DFT results

Formula, Space group, System, experimental value, Theory, Result
Ag3AuIn2(SO4)6, P-1, -, -, r²SCANh, calculated bandgap 1.72 eV
monoclinic Ba4Sn3O10, "C2/c, no. 15", -, -, r2SCAN meta-GGA, calculated density 5.52 g cm⁻³; cohesive energy (E_coh) 5.03 eV atom⁻¹
orthorhombic SRO, "Pnma, no. 62", non-spin-polarized, "SrRuO3 (orthorhombic, Pnma): density = 6.484 g/cm³", r2SCAN meta-GGA, calculated density 6.30 g cm⁻³; cohesive energy (E_coh) 5.26 eV atom⁻¹; total density of states (TDOS) at E_F 0.435 per eV per atom
orthorhombic Mg3HgB6O13, "Cmc2_1, no. 36", -, -, r2SCAN meta-GGA, magnetic moment per atom 0.00 μB/atom